Calculated properties

r2SCAN run on C4 Rh1 Sc3(1 0 0) slab [Immm], outermost layer C4 Rh1 Sc3, subsurface C4 Rh1 Sc3 finished: E_vac − EF = 3.8 eV
r2SCAN+rVV10 run on LaY5Sb6 [C2/m], (010) surface, ending in Y2Sb2 over Y2Sb2 finished: E_vac − EF = 3.9 eV